{"formula": "iridium ditelluride", "sg": "#5", "case": "r2SCAN-optimized geometry with lattice parameters b < a < c", "xc": "HSE06 + Boltzmann transport with a constant relaxation time", "remark": "the same calculation in r2SCAN missed its lab check on Hall coefficients for a constant mean free path; without dispersion, so weakly bound layers or chains may lie too far apart; the mean Hall coefficient's sign depends on the scattering that is assumed; so anisotropic that a polycrystal's value can lie far from the mean", "direction-averaged initial slope dρ_H/dB of the ordinary Hall resistivity at 295 K (negative if electron-like) [×10⁻¹⁰ m³/C]": -6.00}
{"formula": "transition state of the gas-phase ligand exchange Cu(acac)2 + AlH(CH3)2 → CuH(acac) + Al(acac)(CH3)2", "case": "doublet path, step 1 of 2; acac: acetylacetonate", "xc": "ωB97X-D3(BJ)", "d(Al–O) for the bond formed by the reaction [Å]": 1.90, "Mayer bond order of the Al–O bond formed in the reaction": 0.50}
{"formula": "clean Si(111)-2×2 with adatoms", "case": "reaction H2O(g) → OH* + H* (dissociative adsorption; OH goes to the Si adatom and H to the Si rest atom) at an adatom and the nearest rest atom (bare Si and bare Si), simulation cell of area 1.54 nm²", "xc": "rev-vdW-DF2//r²SCAN+rVV10", "remark": "r2SCAN+rVV10 missed its lab check on barriers", "ΔE‡ relative to the adsorbed reactants [eV]": 0.17, "TS energy relative to isolated reactants [eV]": -0.17, "activation barrier for the reverse reaction [eV]": 2.08}
{"formula": "t-phase Hf0.5Zr0.5O2 (space group P42/nmc) with 9.38 cation% Ce", "case": "cell and ions relaxed to zero stress, single Zr15Hf14Ce3O64 SQS cell", "xc": "r²SCAN+rVV10", "effective number of nearest neighbors of O": 3.4, "mean interatomic distance from O to its bonded neighbors [Å]": 2.164}
{"formula": "MIM structure with a monoclinic HfO2(010) dielectric, TiN(001) electrodes and 7.5 × 10¹⁴ cm⁻² of excess O", "case": "Ti atom (bonded to 3 O at 1.83 to 1.98 Å and 2 N at 2.05 to 2.08 Å; 0.8 Å outside the electrode's outer plane) in a stack", "xc": "r2SCAN", "remark": "one small model of the interface", "Bader charge on Ti in the ground state [e]": 2.19}
{"formula": "a-InGaZnO4 with OH coverage of 6.9 nm⁻²", "case": "surface Ga atom (bonded to 5 O; 4.4 Å below the adsorbate-free surface's top heavy atom) beside intact adsorbed AlMe2Cl, surface coverage 0.86 nm⁻²", "xc": "PBEsol ΔSCF on r²SCAN+rVV10 geometries", "remark": "its lab check passed, but had no case like this; one small patch, and a learned potential made the glass; the surface is metastable, as it has a lower form; a bond of the surface opens", "Ga 2p3/2 binding energy shift relative to the substrate peak [eV]": 0.28}
{"formula": "V_O–2F complex near the interface of a-SiO2 on a-InGaZnO4", "case": "1.2 Å from interface 2 on the amorphous InGaZnO4 side", "xc": "HSE06", "remark": "one site in one model; not checked against measurements", "E_bind(2 F) referenced to free atoms, positive for binding, q = 0 for both initial and final states [eV]": 8.77, "total detachment energy of 2 F to free atoms, Fermi level at the conduction band edge of amorphous InGaZnO4 [eV]": 8.77}
{"formula": "Pt(MeCp)(CH2)(CH3)2 adsorbed on Si-terminated PtSi(011) (axes b < a < c)", "xc": "rev-vdW-DF2", "remark": "this method missed its lab check", "ΔEf (vs. Pt(s), CH4(g), H2(g)) [eV]": 7.57}
{"formula": "splitting of adsorbed CH2C(CH)CH2 into adsorbed CH2C(C)CH2 and one hydrogen adatom on the nitrogen-terminated (10-11) plane of epsilon-phase TaN", "xc": "RPBE//rev-vdW-DF2", "remark": "not checked against measurements", "energy of reaction with all species adsorbed separately [eV]": -0.29}
{"formula": "amorphous Ga-Zn-O with Ga:Zn = 1:1", "case": "O atom (bonded to 1 Ga and 3 Zn; 3.24 Å from the defect) at an O vacancy holding one H (charge +1; as H on metal; the missing O was bonded to 2 Ga and 2 Zn; nearest metals Zn at 1.8 Å, Zn at 2.0 Å, Ga at 2.5 Å, Zn at 3.0 Å and Ga at 3.0 Å)", "xc": "r2SCAN", "remark": "such values missed their lab check; a learned potential made the glass", "NQCC C_Q for ¹⁷O [MHz]": 1.75, "asymmetry ηQ of the quadrupole coupling tensor": 0.56}
{"formula": "e + BCl2(NCO) → Cl + BCl(NCO)+ + 2e (dissociative ionization, gas phase)", "xc": "B2GP-PLYP-D3(BJ)//ωB97X-D3(BJ)", "remark": "not checked against measurements", "thermodynamic threshold energy at 0 K [eV]": 11.90}
{"formula": "[Ti(C6H5O2)(OH)(H2O)4]²⁺(aq)", "case": "octahedral, singlet, ligand bound by 1 phenolic O, protonated at phenolic O; ligand, in any protonation state: catecholate", "xc": "ωB97M-V/SMD//B3LYP-D4 with no outer waters", "intrinsic atomic orbital (IAO) charge of the Ti atom [e]": 1.52, "intrinsic atomic orbital charge on the catecholate ligand [e]": -0.14, "average IAO charge per water ligand [e]": 0.21, "sum of IAO atomic charges over the OH ligand [e]": -0.23, "highest IAO charge on any H atom [e]": 0.456}
{"formula": "regular Si-N bond near the interface of Si3N4 on the polar faces of GaN", "case": "1.1 Å into the amorphous Si3N4 from interface 2, the N face, (000-1), of GaN against Si3N4, total charge 0, reaction: Si-N + H2 → Si-H + H-N", "xc": "HSE06 + transition-state theory with a kT/h prefactor", "remark": "one path at one site in one model; the bonds that change differ from those named; not checked against measurements", "log10(k_forward [s⁻¹]), ZPE included, at 125 °C": -17.5, "log10(k_forward [s⁻¹]), ZPE included, at 400 °C": -4.9, "log10 of the ZPE-corrected reverse rate constant in s⁻¹ at 125 °C": -15.8, "log10 of the ZPE-corrected reverse rate constant in s⁻¹ at 400 °C": -3.8}
{"formula": "P42/mnm SnO2 with [Ta_Sn] = 1.1×10²¹ cm⁻³ (4.17% of Sn sites)", "case": "neutral dopants on a regular lattice, r2SCAN cell of the dopant-free crystal, SOC off", "xc": "HSE06 on r²SCAN geometries", "remark": "not checked against measurements; the Fermi level is uncertain", "εF − εc [eV]": 1.303}
{"formula": "gaseous BiCl", "case": "name: bismuth monochloride", "xc": "ωB97M-V without VV10//ωB97X-D3(BJ)", "molecular dipole moment [D]": 3.00}
{"formula": "second intermediate in the aqueous cleavage of the Si-N bond of Si(NHSiH3)2F-NHSiH3 (a cluster model of silicon nitride) by water (helped by H2PO4⁻)", "case": "3 further explicit waters, etchant at 1 mol/L, associative path; at this point: adduct", "xc": "ωB97M-V/SMD//B3LYP-D4", "Wiberg bond index of the Si–N bond to the leaving group": 0.67, "partial charge on the central Si from IAO population analysis [e]": 1.76, "IAO charge q(N) of the leaving atom [e]": -1.14, "Wiberg bond order (WBO) of the new silicon–oxygen bond": 0.51}
{"formula": "amorphous HfO2 with 6.7×10¹⁴ OH/cm²", "case": "(cyclopentadienyl)tris(dimethylamido)hafnium adsorbed on a full inhibitor layer of trimethoxy(propyl)silane (bound by Si(nPr)(OMe)3 + H* → SiC5H13O2* + CH4O; 2.5 per nm²), supercell area of 1.19 nm²", "xc": "rev-vdW-DF2//r²SCAN+rVV10", "remark": "not checked against measurements; one patch of a glass that a learned potential made", "adsorption energy for molecular (undissociated) adsorption, negative if favourable [eV]": -0.61}
{"formula": "monoclinic (P21/c) ZrO2 with Mg on 3.12% of the cation sites and Nb on 6.25% of the cation sites", "case": "stress-free, one quasi-random Zr29Nb2MgO64 cell", "xc": "HSE06", "remark": "not checked against measurements", "tr(ε∞)/3": 4.55}
{"formula": "monoclinic P21/c ZrO2 doped with 6.25% Ce on the cation sites", "case": "Zr30Ce2O64 SQS supercell, one configuration, matched to the polar phase's (001) plane at +1% biaxial strain, own lowest-energy orientation", "xc": "r²SCAN+rVV10", "remark": "not checked against measurements", "energy above the polar Pca2_1 film [meV per formula unit]": -20.6}
{"formula": "scission of surface-bound CH3C into surface-bound CH3 and a carbon adatom on Ir(211)", "xc": "rev-vdW-DF2", "remark": "not checked against measurements", "energy of reaction with all species adsorbed separately [eV]": 0.29}
{"formula": "SiCl3I on tetragonal MoSi2(112) with Si termination", "xc": "detailed balance with unit sticking on rev-vdW-DF2", "remark": "this method missed its lab check on binding energies", "log10(kd/s⁻¹) for desorption at 200 °C": 11.8, "log10(kd/s⁻¹) for desorption at 300 °C": 12.5, "log10(kd/s⁻¹) for desorption at 400 °C": 13.0}
{"formula": "hydroxylated α-cristobalite SiO2(101) (single silanols, 4.9 OH/nm²)", "case": "surface O atom (bonded to H and Si, and to Hf of the adsorbate; level with the adsorbate-free surface's top heavy atom) beside the adsorbed product of the step O-Hf(OMe)3* + H2O → O-Hf(OH)(OMe)2* + MeOH (earlier: Hf(OMe)4 monomer binds at O-H and loses OMe as MeOH), surface coverage 0.61 nm⁻²", "xc": "r²SCAN on r²SCAN+rVV10 geometries", "remark": "the product may have lower forms", "Bader charge on O in the ground state [e]": -1.44, "Bader charge of O with the core hole (hole charge included) [e]": -1.02}
{"formula": "an O vacancy with added Cl near the interface of amorphous HfO2 on amorphous In2O3", "case": "2.4 Å into the amorphous In2O3 from interface 1", "xc": "r2SCAN", "remark": "one site in one model; one charge is only metastable; the glass itself may hold the carrier; includes a wider rearrangement of the stack; the same calculation in HSE06 missed its lab check", "+2/+1 CTL referenced to the VBM of amorphous In2O3 [eV]": -0.15}
{"formula": "single Re atom on freestanding 1H-phase MoS2 monolayer with two S vacancies on opposite faces at nearest sites", "xc": "HSE06+rVV10 on r²SCAN+rVV10 geometries", "remark": "the same calculation in r2SCAN+rVV10 missed its lab check; a second code binds it more weakly", "binding energy at the global-minimum site with respect to the free atom, positive if bound [eV]": 4.43, "energy at the penetration transition state, referenced to the free atom [eV]": -2.23}
{"formula": "Mn substituting for Ru at the Σ5 (310)[001] symmetric tilt grain boundary in CsCl-type RuAl", "case": "3.55 solute atoms per nm²", "xc": "r²SCAN + Landauer transport", "remark": "this method missed its lab check on pure metals' clean boundaries; what a magnetic solute adds depends strongly on the functional; may not be converged", "RA_↑ [fΩ m²]": 4.72, "RA of the spin-down channel alone [fΩ m²]": 4.61}
{"formula": "alpha-Al2O3", "sg": "R-3c", "case": "C on O's site next to N on O's site, charge +2, spin 1/2, about C1 symmetry, nucleus: Al with 5 O at 1.82 to 2.01 Å and 1 N at 2.25 Å, 3.17 Å from the atom with the most spin", "xc": "PBEsol on HSE06 geometries", "²⁷Al CQ [MHz]": 4.19, "atomic spin population (Voronoi partitioning) [electrons]": 0.017}
{"formula": "the reaction cyclo[CH(SiH2)CHCHCHCH]* → cyclo[CH(SiH)CHCHCHCH]* + H* on Si-terminated MnP-type RhSi(011) (axes b < a < c)", "xc": "r²SCAN+rVV10//rev-vdW-DF2", "remark": "the same calculation in rev-vdW-DF2 missed its lab check", "activation energy from the adsorbed reactant [eV]": 0.59}
{"formula": "thermal ALD of ruthenium on Ru(0001) with [RuCl2(CO)3]2 as the precursor, followed by O2 and then CH3OH", "case": "doses: 10 Pa for 2 s then 100 Pa for 10 s then 100 Pa for 10 s, with 5 s purges", "xc": "a mean-field microkinetic model on RPBE//rev-vdW-DF2 (worse than guessing on published processes)", "remark": "this model missed its lab check; the model has no sink for the precursor's carbon, so any that stays limits growth; no growth of Ru, with solid RuO2 favoured; that may be false, as this functional puts deposition too far uphill", "net number of Ru atoms deposited per unit area per cycle at 100 °C [atoms/nm²]": 0.00, "net number of Ru atoms deposited per unit area per cycle at 200 °C [atoms/nm²]": 0.00, "net number of Ru atoms deposited per unit area per cycle at 300 °C [atoms/nm²]": -0.0095}
{"formula": "In-Ga-Zn oxide (amorphous, 4:1:1 metal atomic ratio)", "case": "O atom (bonded to 1 In, 1 Ga and 1 Zn; 2.99 Å from the defect) at interstitial H (charge -1; as a hydroxyl; nearest metals In at 2.4 Å, Zn at 2.6 Å, In at 2.8 Å, In at 2.8 Å and In at 3.1 Å)", "xc": "r2SCAN", "remark": "not checked against measurements; a learned potential made the glass; metals trap two of the electrons, and in HSE06 such forms are almost never as stable as charge +1; includes a lasting rearrangement of the glass; without the cell's charged background, about 0.2 eV higher per unit of positive charge; with the core hole its sign may differ", "initial-state O 1s binding energy relative to the average for oxygen in the defect-free film [eV]": -0.46, "initial-state O 1s core-level shift (CLS) from the same atom's binding energy in the pristine structure [eV]": -0.49}
{"formula": "gas-phase dissociation TaF5(thf) → TaF5 + THF", "case": "thf: tetrahydrofuran", "xc": "PBE0-D3(BJ)//ωB97X-D3(BJ)", "remark": "not checked against measurements", "bond dissociation energy (BDE) at 0 K [eV]": 1.20}
{"formula": "vacancy-compensated P21/c ZrO2 with 6.25 cation% Y and 1.56% of the O sites empty (dopants filling adjacent cation layers in sequence, layer normal along c of the polar phase)", "case": "no applied stress or strain, modeled with a Zr30Y2O63 cell", "xc": "r²SCAN+rVV10", "pseudocubic lattice parameter, shortest axis [Å]": 5.160, "bpc (apc ≤ bpc ≤ cpc) [Å]": 5.234, "largest pseudocubic lattice parameter [Å]": 5.320}
{"formula": "hydroxylated (001) surface of anatase TiO2 with 4.7 terminal OH per nm²", "case": "etch step *Ti + *OH + HF(g) + H2O(g) → *Ti-F + H2O(g) + H2O(g) (HF turning OH into H2O, with H2O as the proton's relay), cell area 1.28 nm²", "xc": "r²SCAN+rVV10", "lower bound on the imaginary frequency of the first-order saddle point [cm⁻¹]": 51}